Computed values

Mg-doped monoclinic Hf0.25Zr0.75O2 (P21/c) with Mg on 3.12% of cation sites and charge-compensating vacancies on 1.56% of O sites, zero stress, one Zr24Hf7MgO63 special quasirandom structure (SQS) by r2SCAN+rVV10 => angle between the a and c axes of the monoclinic cell (β) 99.3 °, cell volume per cation 34.84 Å3
monoclinic Hf0.5Zr0.5O2 of space group P21/c doped with Al (6.25% of cation sites) and Ti (3.12% of cation sites), compensated by vacancies on 1.56% of O sites, zero stress, one Zr15Hf14Al2TiO63 special quasirandom structure (SQS) by r2SCAN+rVV10 => angle between the a and c axes of the monoclinic cell (β) 99.2 °, cell volume per cation 34.36 Å3